First-principles data

(101) surface of α-cristobalite SiO2 with 4.9 Q³ silanols/nm², band of the Si-O stretch of OH bonded to Si (mixed with the motion of the slab's own bonds; one mode per cell) at the reacting site after the step O-HfCl3* + H2 → O-HfHCl2* + HCl (earlier: HfCl4 binds at O-H and loses Cl as HCl), lateral cell size 1.6 nm² / DFT-PBEsol (remark: the product may have lower forms) / d_avg of the bonds involved in the stretching mode: 1.641 Å
hydrogenated amorphous silicon carbide (a-SiC:H, 42 at.% H, Si40C44H60 cell), reaction Si-Si + CH3OH → Si-OCH3 + H-Si of one molecule with one Si-Si bond, typical 2.38 Å Si–Si bond, attacked Si bonded to 3 C and 1 Si, leaving Si to 3 C and 1 Si at angles 97°, 109°, 115° to the bond, transition state / r2SCAN+rVV10 (remark: the glass is a bond-switching model; other bonds change too) / ν_imag (rest of the glass frozen): 428 1/cm / attacked silicon to leaving silicon distance: 2.50 Å / Si–O distance (attacked atom to the molecule's O): 1.82 Å / separation between the incoming molecule's O and the transferred H: 1.85 Å / internuclear distance r from the migrating H to the leaving-group Si: 2.31 Å
Ga-Zn-O in the amorphous phase (Ga:Zn at. ratio 2:1), O atom (bonded to 3 Ga at 1.88 to 1.93 Å), defect-free, melt-quenched sample 7 / DFT-r2SCAN (remark: such values missed their lab check; a learned potential made the glass) / ¹⁷O C_Q: 5.45 MHz / EFG asymmetry parameter η: 0.33
amorphous TiSi2O6 network, one triplet O2 molecule / rev-vdW-DF2 on r2SCAN+rVV10 geometries (remark: not checked against measurements; a learned potential made the glass; the search can miss sites where the gas takes an electron or reacts) / median permeation barrier over 5 cells (highest point on the lowest-barrier path through the glass, relative to the free gas): 0.85 eV / activation energy for diffusion, from the most stable site to the top of the easiest path through the glass (median of 5 cells): 1.09 eV
Al4Sb3As (P-43m), Mn atom occupying an Al lattice site, atomically ordered alloy, each species in equilibrium with its pure elemental phase / DFT-HSE06 (remark: a hybrid suits this metal reservoir poorly; not checked against measurements) / defect formation energy at mid-gap: 0.09 eV / stable charge state q at midgap EF: -1 e / ΔEf(q = -1) with the Fermi energy at the VBM: 0.80 eV
homogeneous gas-phase protolytic reaction between BCl(NH2)2 and NH3 producing B(NH2)3 and HCl / ωB97X-D3(BJ) / length of the reacting B–Cl bond in the first reactant: 1.79 Å / BO_Mayer(B–Cl) of the reacting bond in reactant 1: 1.17 / Hirshfeld charge of B in the first reactant: 0.19 e / bond distance d(H–N) (reactant 2, reacting bond): 1.01 Å / Mayer bond index for the H-N bond that reacts in the second reactant: 1.00
In-Zn-O in the amorphous phase (In:Zn at. ratio 5:1), Zn atom (bonded to 4 O; 3.98 Å from the defect) at interstitial H (charge -1; as a hydroxyl; nearest metals Zn at 2.2 Å, In at 2.4 Å, In at 2.5 Å, In at 2.7 Å and In at 3.1 Å) / HSE06 on r2SCAN geometries (remark: such values missed their lab check; a learned potential made the glass; the structure isn't a minimum in HSE06; it may ionize in a larger cell; metals trap two of the electrons, and in HSE06 such forms are almost never as stable as charge +1; includes a lasting rearrangement of the glass) / C_Q(⁶⁷Zn): 18.5 MHz
single Si atom adsorbed on Pd(100) / transition-state theory on r2SCAN+rVV10 with PBEsol's prefactor (remark: this method missed its lab check on barriers; the slab's magnetism may be an artefact) / site-to-site jump frequency per path along the easiest direction at 25 °C: 1.5e-16 s⁻¹ / site-to-site jump frequency per path along the easiest direction at 100 °C: 9e-11 s⁻¹ / site-to-site jump frequency per path along the easiest direction at 250 °C: 0.00035 s⁻¹ / site-to-site jump frequency per path along the easiest direction at 400 °C: 1.6 s⁻¹
monoclinic HfO2 (P21/c), interstitial Rh, charge 0, spin 1/2, about C1 symmetry, nucleus: O with 3 Hf at 2.09 to 2.23 Å and 1 Rh at 2.11 Å, 2.11 Å from the atom with the most spin / DFT-HSE06 (remark: this charge is never the stable one) / ¹⁷O principal hyperfine coupling constant (smallest in magnitude): -14.8 MHz / intermediate-magnitude principal value of the ¹⁷O hyperfine tensor: -14.9 MHz / principal component of A(¹⁷O) with the largest absolute value: -44.3 MHz / core-polarization contribution to the ¹⁷O isotropic hyperfine coupling constant: 7.61 MHz
amorphous indium gallium zinc oxide with an atomic ratio of In:Ga:Zn = 2:1:3, O atom (neighbours Zn at 1.99 Å (which has 4 O), Zn at 2.01 Å (4 O), In at 2.13 Å (6 O), In at 2.24 Å (5 O); 3.48 Å from the defect) at an O vacancy with one H 2.1 Å away (charge 0; as H on metal; the missing O was bonded to 2 In, 1 Ga and 1 Zn; the metals nearest to the vacant site are In at 1.7 Å, In at 1.8 Å, Ga at 2.5 Å, Zn at 2.6 Å and Zn at 3.2 Å) / DFT-r2SCAN (remark: not checked against measurements; a learned potential made the glass; this form is never the stable one in HSE06) / contact hyperfine parameter for O-17: -26.4 MHz / smallest-magnitude ¹⁷O A-tensor principal component: -16.8 MHz / intermediate-magnitude principal value of the ¹⁷O hyperfine tensor: -16.9 MHz / principal value of A(¹⁷O) with the largest magnitude: -45.4 MHz
gaseous Ti(vinyl)Cl3, name: trichloro(vinyl)titanium / binary-encounter-Bethe (BEB) theory on G0W0 levels//ωB97X-D3(BJ) (remark: not checked against measurements) / electron-impact ionisation rate coefficient for Maxwellian electrons at kT = 2 eV: 3.4e-16 m³/s / electron-impact ionisation rate coefficient for Maxwellian electrons at kT = 3 eV: 3.4e-15 m³/s / electron-impact ionisation rate coefficient for Maxwellian electrons at kT = 5 eV: 2.4e-14 m³/s / electron-impact ionisation rate coefficient for Maxwellian electrons at kT = 10 eV: 1.3e-13 m³/s
cubic Y2O3 (Ia-3), Sc atom occupying an Y lattice site, Y site surrounded by 6 O atoms averaging 2.28 Å away, m_tot(q = 0) = 0 μB, m_tot(q = -1) = 1 μB / DD-r2SCAN (remark: the host itself traps this carrier about as well) / trap level Et − Ev (0/-): 6.16 eV / trap depth Ec − Et (0/-): 0.65 eV
lattice diffusion of N in Ru / DFT-PBEsol (remark: the same calculation in r2SCAN missed its lab check) / Qd, including any defect formation: 1.06 eV
clean Pt(111), C atom (in CH3; bonded to 3 H, and to Pt of the surface; one of 2 alike) of reacted InMe3 (split into CH3In (on Pt) and 2 × CH3 (on Pt)), at a coverage of 0.94/nm² / RPBE ΔSCF on r2SCAN+rVV10 geometries (remark: not checked against measurements; other products may be lower) / EB(C 1s) + Φ(adsorbate-free surface) − EB(C 1s, C bonded to 3 H and In in gas-phase InMe3): -0.69 eV
In-Ga-O in the amorphous phase (In:Ga at. ratio 1:2), O atom (bonded to 2 In and 1 Ga at 1.82 to 2.17 Å), defect-free, melt-quenched sample 5 / DFT-r2SCAN (remark: such values missed their lab check; a learned potential made the glass) / ¹⁷O C_Q: 5.45 MHz / EFG asymmetry parameter η: 0.57
ZnO, Bi atom occupying a Zn lattice site, charge +2, spin 1/2, about C3v symmetry, nucleus: O with 4 Zn at 1.92 to 1.98 Å, 3.15 Å from the atom with the most spin, mean of 6 alike / DFT-HSE06 / ¹⁷O isotropic hyperfine coupling constant: -2.57 MHz / A_dip(¹⁷O) (A∥ = A_iso + 2A_dip): -0.85 MHz / CQ(¹⁷O): -0.39 MHz / EFG asymmetry parameter η: 0.12 / atomic spin population (Voronoi partitioning): 0.005 electrons / p-orbital spin population in the atom's PAW sphere: 0.004 electrons